First-principles data

formula	space group	theory	calculated E_g [eV]
K2LiScP2	Pccm	HSEsol	1.93
Ru3Rh4B3	P63mc	DFT-r2SCAN	0.00